Formula	Case	Functional	Average S–Ga bond length (2 bonds of the defect S, 64-site supercell, single k-point) [Å]
CuAu-type InGaAs2	sulfur-vacancy pair (S_As–V_In), In/Ga ordered on alternating (001) planes (real alloy mostly random), charge state -2, Cs symmetry	HSE06 at r2SCAN's lattice	2.406